First-principles data

bare Cu(111), reaction [C4H10N]* + Ru(EtCp)2 → EtCp* + [C4H10N]Ru(EtCp) (Ru(EtCp)2 = bis(ethylcyclopentadienyl)ruthenium) at a full inhibitor layer of butylamine (bound by BuNH2 → C4H10N* + ½ H2; 6.1 per nm²), less one molecule per cell,, 1.48 nm² cell, gas at 10 Pa | transition-state theory on rev-vdW-DF2//r2SCAN+rVV10 (remark: not checked against measurements; a higher saddle may lie on the way; an inhibitor lifts off the surface, over an unknown barrier; from a constrained structure, not a true saddle; includes a rearrangement of the surface; the reference layer relaxed to a lower form; the top may be a constrained point on the way into the layer; with estimated vibrations) | log₁₀ of the net reaction rate per surface site (s⁻¹) at 150 °C, side reactions ignored: -28.8 | log₁₀ of the net reaction rate per surface site (s⁻¹) at 250 °C, side reactions ignored: -22.6 | log₁₀ of the net reaction rate per surface site (s⁻¹) at 350 °C, side reactions ignored: -18.4
an N vacancy near the interface of SiO2 on Si3N4, 5.8 Å into the amorphous Si3N4 from interface 1, at a site bonded to 3 Si | HSE06 (remark: one site in one model) | net magnetic moment (spin only) in charge state 0: 1 μ_B | d(Si–Si), shortest across the vacancy in the 0 charge state: 2.39 Å | Hirshfeld spin on the main spin-bearing atom, Si, q = 0: 0.60 μ_B